Crystal; Space group; System; Method; Remark; Electron band mass [m_e]
ordered NaSbSe1.75S0.25; No. 160; -; r²SCAN+D3(BJ); -; 0.20
ordered AlP0.2As0.8; No. 160; -; DFT-PBE; -; 0.33
AlGaInO6Sc; No. 146; -; DFT-PBEsol; -; 0.35
ordered LiTa0.5Nb0.5O3; No. 148; -; DFT-PBEsol; -; 0.60
MoSSe; No. 44; ultrathin sheet, 1L; SCAN; -; 0.55
W2Se3Te; -; sheet; DFT-PBEsol; -; 0.49
O3Sn2Zn; No. 12; -; DFT-r2SCAN; doubtful; 0.55
ordered Ge1.5SnSi0.5N4; No. 5; -; DFT (LDA); -; 0.21
Cd4MgO6Zn; No. 8; -; DFT-r2SCAN; -; 0.14
ordered Hf0.5Zr0.5GeO4; No. 82; -; DFT (LDA); -; 0.75
Sb2S3 (antimony trisulfide); No. 166; ultrathin sheet, 1L; DFT (LDA); -; 0.15
BiSbSTe2; R3m; -; PBE+D3(BJ); -; 0.22
NaLiTa2O6; Cmmm; -; DFT (LDA); -; 0.42
SSeW; No. 44; -; PBE+D3(BJ); doubtful; 0.47
AlInS3; No. 161; -; DFT-PBE; -; 0.13
Hf2TiS6; C2/m; sheet, 2 layers; rSCAN; -; 0.58
Zn2SnGeS6; R3; -; revTPSS; doubtful: the gap is so narrow that the bands may be inverted; 0.12
Cl8K4MnNa2; No. 139; -; DFT-PBEsol; doubtful; 8.48
Al2N4ScY; No. 65; -; mBJ; -; 0.37
AlInSe4Zn; No. 82; -; DFT (LDA); -; 0.13
GeHfN8Si4; No. 6; -; GFN1-xTB (tight binding); doubtful; 3.16
In3GaSe2S2; P3m1; -; PBE+D3(BJ); -; 0.11
In4Br3Cl; Cm; -; DFT-PBE; -; 0.27
CdIn2S2Se2; No. 5; -; DFT-PBEsol; -; 0.13
O4PbSn3; No. 38; ultrathin sheet, 1L; DFT (LDA); doubtful; 1.39
Al4NP3; No. 215; -; DFT-PBE; doubtful; 0.22
ordered W0.5Mo0.5Te2; No. 51; ultrathin sheet, 2-layer; vdW-DF; -; 0.47
SnGeSe2; Pmc21; -; rev-vdW-DF2; -; 0.25
AsO6PbSb; No. 149; -; DFT-r2SCAN; -; 0.38
AsH2O10PZn4; No. 1; -; DFT-PBE; -; 0.39
ordered Zn0.5Cd0.5Se0.5S0.25Te0.25; No. 25; -; DFT-r2SCAN; -; 0.12
ScNbO4 (scandium niobate); No. 119; -; MS2; doubtful; 0.49